According to rVV10, C5H3Cl2HgI2N [C2/c] has a CBM effective mass of 1.18 m₀. At the DFT (PBEsol) level, GaAl4BP6 [No. 156] shows an incompressibility of 92 GPa. At the MACE-MPA-0 (machine-learned potential) level, Ti4TaAl5 [No. 123] (ε_biax = -0.8% in the (001) plane) shows a cell volume per atom of 16.2 Å3/atom. At the WC level, perovskite KNiF3 (+1.5% (001) biaxial strain, out-of-plane dimension fixed) shows a highest spin moment of any atom of 1.560 μ_B. When unstrained KNiF3 (perovskite, Pm-3m) is measured, the ordered moment is 1.9 μB (for Ni, neutron diffraction).